First-principles data

crystal  symmetry  system  theory  remark  result
Ge(110) surface with all other sites capped by H  -  band of the bend of GeH bonded to three Ge (2 modes per cell) at the reacting site before the step SiH4(g) → SiH3* + H* (at two bonded surface atoms (bare Ge and bare Ge)), supercell cross-section 1.4 nm²  r²SCAN+rVV10  -  intensity-weighted harmonic frequency ΣI_iω_i/ΣI_i 578 cm-1; harmonic frequency with H replaced by D 412 cm-1
elementary step HCOOH* + * → COOH* + H* on Mo(321)  -  -  r²SCAN+rVV10//rev-vdW-DF2  not checked against measurements  reaction energy at infinite separation of the adsorbed species -0.69 eV
XeF$_{2}$ on an initially clean, non-crystalline InGaZnO$_{4}$ surface  -  not dissociated, surface concentration 0.86E14 cm-2  ωB97M-V//r²SCAN+rVV10  not checked against measurements; one small patch, and a learned potential made the glass; at best metastable, as a reacted form is lower in r2SCAN+rVV10  binding energy to the surface (negative if bound) -0.99 eV
SiMe3(NMe2) adsorbed on bare monoclinic HfO2(-111)  -  not dissociated, surface concentration 0.76E14 cm-2  r²SCAN+rVV10  -  q$_{ads}$ (Bader, net) 0.06 e; adsorption-induced change in vacuum level, ΔE$_{vac}$ -0.87 eV
aqueous half-reaction [MoOF4(H2O)] + H⁺ + e⁻ ⇌ [MoOF3(HF)(H2O)]  -  -  LC-ωPBE-D3(BJ)/SMD//B3LYP-D4 with no outer waters  the same calculation in ωB97M-V/SMD missed its lab check; the method's mean absolute error on like measurements is 0.44 V  standard-state reduction potential referenced to SHE 0.49 V
Al–CH$_{3}$ bond cleavage in adsorbed Al(CH$_{3}$), giving Al* + CH$_{3}$*, on Al/Ni-terminated NiAl(110)  -  -  rev-vdW-DF2  -  d(Al–C) at the transition state for the bond being cleaved 3.02 Å; transition-state imaginary-mode wavenumber with immobile slab atoms, sign dropped 65 cm-1; q$_{Bader}$(ads) at the TS 0.06 e; ZPE correction to the forward barrier -0.04 eV
amorphous In-Ga-Zn oxide (In:Ga:Zn = 4:1:1)  -  O atom (bonded to 3 In and 1 Zn; 2.78 Å from the defect) at interstitial H (charge -1; as a hydroxyl; nearest metals Ga at 2.5 Å, Zn at 2.7 Å, In at 2.7 Å, Zn at 3.1 Å and In at 3.2 Å)  LAK on r²SCAN geometries  such values missed their lab check; a learned potential made the glass; it may ionize in a larger cell; metals trap two of the electrons, and in HSE06 such forms are almost never as stable as charge +1  ¹⁷O quadrupolar coupling constant C_Q 3.63 MHz
the reaction RuCl2(CO)3(g) + 2 SiH(CH3)3(g) → Ru(s) + 2 SiCl(CH3)3(g) + 3 CO(g) + H2(g)  -  -  CCSD(T) with measured sublimation enthalpies  -  reaction enthalpy at 298 K -1.15 eV
freestanding ZrO$_{2}$ membrane with ($\bar{1}$11) faces and 8 cation layers, derived from the monoclinic P21/c polymorph  -  after in-plane lattice relaxation, areas referred to the as-cut slab, bare surfaces  r²SCAN+rVV10  not checked against measurements; the k-mesh can miss a band edge  average ionization potential of the two surfaces 6.89 eV; electron affinity E$_{vac}$ − E$_{C}$ (avg. of both sides) 3.04 eV; calculated E$_{g}$ (counting any surface states) 3.9 eV
Gd,Nb-codoped polar orthorhombic ZrO$_{2}$ (Pca2₁) with 3.12% Gd and 3.12% Nb on the cation sites  -  stress-free cell, one SQS of composition Zr$_{30}$GdNbO$_{64}$, uniform +P to -P reversal, polar ↔ spacer layers  r²SCAN+rVV10  the band's highest image may be no saddle; another path to the same state is lower; 4f levels left out  saddle-point volume per cation site 36.68 Å^3; calculated E$_{g}$ (at the transition state) 4.1 eV
amorphous In-Ga mixed oxide with a molar In-to-Ga ratio of 3:1  -  In atom (bonded to 6 O; 3.20 Å from the defect) at interstitial H (charge +1; as a hydroxyl; nearest metals In at 2.5 Å, In at 2.7 Å, In at 2.7 Å, In at 2.9 Å and In at 3.2 Å)  HSE06 on r²SCAN geometries  such values missed their lab check, which had only other elements; a learned potential made the glass  ¹¹⁵In nuclear quadrupole coupling constant (C_Q) -225 MHz
h-BN  P63/mmc  interstitial Al  HSE06  a lower state may be missing; a charge may not be stable; a further charge may be stable; this method missed its lab check  lowest stable charge state -1 e